DFT results

crystal & symmetry & theory & remark & highest-frequency Γ mode without LO–TO splitting [cm⁻¹] \\
\hline
In3PAs2 & P-3m1 & MACE-MPA-0 (machine-learned potential) & without LO-TO splitting & 186 \\
AuY2Mg & P4/mmm & MACE-MPA-0 (machine-learned potential) & without LO-TO splitting & 204 \\
Sn2InPd8 & Immm & PET-OMat-S (machine-learned potential) & without LO-TO splitting & 193 \\
NiLa2Sb & Pnma & SevenNet-0 (machine-learned potential) & without LO-TO splitting & 162 \\